{"compound": "tetragonal CsPbBr3", "system": "biaxially strained by +2.4% in the (001) plane, cell otherwise fixed", "method": "DFT-HSE06", "computed band gap [eV]": 2.66}
{"compound": "hexagonal LuGa2", "space_group": "P6/mmm", "method": "mBEEF", "computed band gap [eV]": 0.00}
{"compound": "NpCuSe2", "space_group": "P21/c", "method": "LDA+SOC", "computed band gap [eV]": 0.00}
{"compound": "K2Al2Se3S", "space_group": "Pm", "method": "DFT-HSE06", "computed band gap [eV]": 3.73}
{"compound": "Pb2ZnF6", "space_group": "I4/mmm", "method": "DFT (LDA)", "computed band gap [eV]": 3.34}
{"compound": "tetragonal Bi2O2Se", "space_group": "I4/mmm", "system": "strained +2.25% in shear between [001] and [100]", "method": "LAK", "computed band gap [eV]": 0.92}
{"compound": "Ag2InGaGeO6", "space_group": "C2", "method": "DFT-HSE06", "computed band gap [eV]": 2.18}
{"compound": "KNaPH", "space_group": "P3m1", "system": "+1.5% uniaxial strain along [11-20]", "method": "HSEsol", "computed band gap [eV]": 1.69}
{"compound": "tetragonal SrPbMo2O8", "space_group": "I-4", "system": "-1.6% strain applied along the [001] axis", "method": "DFT-HSE06", "computed band gap [eV]": 4.33}
{"compound": "Ni2Si3", "space_group": "P-4c2", "method": "DFT-r2SCAN", "computed band gap [eV]": 0.00}
{"compound": "2H delafossite CuAlO2", "system": "strained +4.5% in shear between [1-100] and [0001]", "method": "MN12-SX", "computed band gap [eV]": 3.66}
{"compound": "Mn2IrCo2CuAl2", "space_group": "P-4m2", "system": "P-4m2 order with 100% unlike pairs", "method": "PBEsol+DMFT", "computed band gap [eV]": 0.00}